Simulation summary

Crystal	Space group	Method	Remark	Highest zone-center phonon frequency [cm-1]
Ca₂PtO₄	Cmmm	MACE-MPA-0 (machine-learned potential)	without LO-TO splitting	521
La₂RhCuB₂N₂	P-4m2	HSE06	without LO-TO splitting	1063
PbZrN₂	R-3m	vdW-DF3-opt2	without LO-TO splitting	541
Mg4Mn3S6Se	R3m	SevenNet-0 (machine-learned potential)	without LO-TO splitting	332
Ga₅C₃N	P6₃mc	PBEsol	without LO-TO splitting	693
TiTa2W4	C2/m	PET-OMAD-S (machine-learned potential)	without LO-TO splitting	249
TaHfW₂	Fm-3m	PBEsol	without LO-TO splitting	181
Zn₆SnSiNF	F-43m	PBEsol	without LO-TO splitting	369
NbW₅Mo	Fmm2	PBEsol	without LO-TO splitting	242
Pt₂Pb₃	P-3m1	AM05	without LO-TO splitting	117
LaIr2In2	I4/mmm	SevenNet-l3i5 (machine-learned potential)	doubtful: it relaxed to a cell whose proportions differ from the given one's by over 8%; without LO-TO splitting	186
TiAuNiGa	F-43m	PBEsol	without LO-TO splitting	209